First-principles data

With DFT-r2SCAN, we obtain for a neutral Y vacancy in CaY6Se8 (Fm-3m) (60-atom cell, from the pure elements) (remark: doubtful) a defect formation energy of 1.09 eV.

With DFT-r2SCAN, we obtain for the (100) surface plane of orthorhombic Pb2CdS3 (Immm) (6.0 Å slab) (remark: doubtful) a work function of 4.51 eV.

Calculations on Rh substituting for Cu in CaCuO2 (P4/mmm) (1 in 8) with DFT-HSE06 yield a density of states within about 0.4 eV of the Fermi level of 0.000 states/eV per atom, a net spin moment of the cell of 2 μB and a largest spin moment on one atom of 0.738 μB.

Calculations on orthorhombic Li12As2BiP (Imm2) with DFT-PBEsol yield a volume of 16.5 Å³ per atom.

Calculations on the (110) surface plane of cubic HfMnIrRh (F-43m) (4.4 Å slab) with DFT-PBEsol yield a surface energy of 2.06 J/m².

Calculations on the (100) surface plane of orthorhombic Fe3Ir (Pmmn) (8.0 Å slab) with PET-OMat-S (machine-learned potential) yield a surface energy of 2.21 J/m².

Calculations on tetragonal TiTa5Ni2 (P-4m2) with DFT-PBEsol yield an elastic constant C33 of 395.6 GPa, an elastic constant C44 of 76.06 GPa, a highest zone-centre vibration of the computed cell of 350.8 cm⁻¹, a Poisson's ratio (Hill average) of 0.291, a longitudinal speed of sound in a polycrystal of 4.919 km/s and a transverse speed of sound in a polycrystal of 2.670 km/s.

With DFT-PBEsol, we obtain for Mg at the Co position (Mg_Co) in Heusler FeCo2Ge (Fm-3m) (1-in-16 replacement) (remark: doubtful) a spin polarisation near the Fermi level of -63.87 %.

With MEAM (force field), we obtain for the (010) surface of Cr4Ni (Fmmm) (3.9 Å film) a surface energy of 2.11 J/m².

Calculations on ZrSn3Se8 (P2/m) with rVV10 yield a volume of 26.9 Å³ per atom.

With DFT-PBEsol, we obtain for the (010) surface plane of orthorhombic TiAl2 (Pmmn) (7.5 Å slab) a surface energy of 1.66 J/m².

With DFT-r2SCAN, we obtain for the (110) surface plane of cubic CaZnSn (F-43m) (4.7 Å slab) a mean distance to the nearest neighbour of 2.792 Å, a distance between the film's outermost nuclei of 2.932 Å and a shortest distance between two atoms of 2.746 Å.

Calculations on Bi substituting for As in CaMn2As2 (P-3m1) (1 in 12) with DFT-PBEsol yield a density of states within about 0.4 eV of the Fermi level of 0.487 states/eV per atom, a net spin moment of the cell of 0.059 μB and a largest spin moment on one atom of 3.541 μB.

With TASK, we obtain for monoclinic Li2AgVS3Se (Cm) (remark: doubtful) a hole mass (harmonic mean over directions) of 1.487 m_e.

Calculations on rock-salt GaN (Fm-3m) with DFT-HSE06 yield a calculated widest gap near the Fermi level of 1.943 eV and a calculated gap between filled and empty levels of 1.943 eV. Experiment gives GaN (P63mc) a band gap of 3.5 eV (bulk).

Calculations on Li at the Cu position (Li_Cu) in tetragonal LaCu2Sb2Se2O4 (I4/mmm) (1-in-8 replacement) with r2SCAN+rVV10 yield a density of states within about 0.4 eV of the Fermi level of 0.261 states/eV per atom.